Calculated properties

HSE06 gives the Te_Sb[0] defect in triclinic La₆Sb₂AsTe₃ (P-1, #2) (36-atom cell, chemical potentials of the pure elements) (remark: doubtful: it includes the strain energy of another functional's geometry) a defect formation energy of -0.50 eV.
optPBE-vdW predicts that the V_S[0] defect in trigonal CsFeS₂O₈ (P-3, #147) (36-atom cell, chemical potentials of the pure elements) (remark: not the ground state; doubtful: it includes the strain energy of another functional's geometry) has a defect formation energy of 7.85 eV.
PBEsol gives the V_Au[0] defect (site 6 of 7) in orthorhombic PdAu₁₄In (Amm2, #38) (32-atom cell, chemical potentials of the pure elements) a defect formation energy of 0.63 eV.
PET-OMat-S (machine-learned potential) gives the Ga_Sn[0] defect in trigonal Ti₆GaSn₂ (P31m, #157) (27-atom cell, chemical potentials of the pure elements) a defect formation energy of 0.06 eV.
SevenNet-l3i5 (machine-learned potential) predicts that the V_S[0] defect (site 2 of 3) in monoclinic Ba₂Bi₂S₅ (C2/m, #12) (36-atom cell, chemical potentials of the pure elements) has a defect formation energy of 1.83 eV.
PBEsol predicts that the Al_Sb[0] defect (site 3 of 3) in trigonal InAl₅As₃Sb₃ (P3m1, #156) (36-atom cell, chemical potentials of the pure elements) has a defect formation energy of 2.33 eV.
PBEsol gives the V_Te[0] defect in trigonal Y₃AsTe₂ (P-3m1, #164) (54-atom cell, chemical potentials of the pure elements) a defect formation energy of 3.46 eV.
r2SCAN gives the Hᵢ[0] defect in trigonal SrBi₂O₆ (P-31m, #162) (27-atom cell, chemical potentials of the pure elements) a defect formation energy of -0.71 eV.